Calculated properties

Q: What does r2SCAN+rVV10 give for a single Cu adatom on Ru(0001) with Ta in a quarter of its top layer (remark: the added element's arrangement is assumed)?
A: The shortest adatom–Ru bond length at the global-minimum site is 2.50 Å, the zad − z_top(clean) at the lowest-energy site is 1.85 Å, the Bader charge at the most stable site is 0.04 e and the unsigned Hirshfeld spin moment of the adatom in its ground-state adsorption site is 0.00 Bohr magnetons.